Calculated properties

Crystal, Symmetry, Case, Theory, Remark, Result
Sr₃SiO₅(201) slab, "P4/ncc, tetragonal", -, r²SCAN+rVV10, perhaps lowered by a distortion, surface energy 1.3 J/m2
Y₃AlO₆(111) slab, "Pnma, orthorhombic", -, r2SCAN meta-GGA, perhaps lowered by a distortion, surface energy 1.4 J/m2
V₁₄SiCH₃Se₂₈, "P3, trigonal", element: Se, "r²SCAN, initial state alone", -, mean initial-state estimate of the Se 3d5/2 binding energy 53.22 eV; range of the initial-state estimates of Se 3d5/2 over the sites 0.64 eV
CaSi₂Se₅(001) slab, "Cmce, orthorhombic", -, r2SCAN meta-GGA, -, ionization energy 6.1 eV
Al₄W₅ReN₁₂, "Amm2, orthorhombic", -, r2SCAN meta-GGA, -, computed band gap 0.0 eV
Ba4Bi2InGaO12, R-3, -, r2SCAN meta-GGA, -, density 7.67 g/cm³; energy above competing phases 9 meV/atom; cohesive energy 4.75 eV/atom
NbMn₆FeAs₂(001) slab, "P4mm, tetragonal", slab: large, RPBE, -, adsorption energy of H by RPBE -0.02 eV; adsorption energy of S by RPBE -1.25 eV; adsorption energy of H less that of S by RPBE 1.23 eV
LiCuZnTe₂(02-21) slab, "R3m, rhombohedral", -, r2SCAN meta-GGA, -, surface energy 0.3 J/m2
Ga₃SbO₆F₂, "Cmmm, orthorhombic", -, G₀W₀@r²SCAN (with r²SCAN's spin-orbit coupling added), -, computed least direct gap by G0W0 with spin-orbit coupling 4.25 eV; computed excess of the least direct gap over the band gap by G0W0 with spin-orbit coupling 0.00 eV
Cs₂Cu₄ScReTe₄Se₄, "C2, monoclinic", -, r2SCAN meta-GGA, -, density 4.93 g/cm³; energy above competing phases 152 meV/atom; cohesive energy 3.59 eV/atom
SbB3S6, P-1, -, r²SCAN+rVV10, -, density 2.47 g/cm³; energy above competing phases 7 meV/atom; cohesive energy 4.43 eV/atom
V₃Fe₃Si₂, "R32, rhombohedral", -, r2SCAN meta-GGA, -, net moment 0.0 μB/atom
RuVO₂F₆, "P1, triclinic", -, r²SCAN+rVV10, -, largest atomic moment 1.44 μB; magnetisation 0.00 T; lead of parallel spins over the best other order -27 meV per magnetic atom
Li₄Ca₂MgSi₂N₆, "C2/m, monoclinic", -, HSE06 hybrid DFT, -, computed band gap 4.6 eV
NiRhP₆(010) slab, "C2/m, monoclinic", -, r2SCAN meta-GGA, -, work function 5.2 eV
SnNbO₄(20-1) slab, "Cm, monoclinic", -, r2SCAN meta-GGA, may be polar, surface energy 0.8 J/m2